Crystal, System, Method, Mg(3s) character of the hole left by vertical ionisation [%], O(2p) character of the hole left by vertical ionisation [%], Hole-orbital weight outside the occupied free-atom shells (vertical ionization) [%], "r_rms (ionized orbital, vertical ionization) [Å]"
gaseous Mg(OAc), name: (acetato)magnesium, ωB97M-V//ωB97X-D3(BJ), 77, 8, 11, 1.9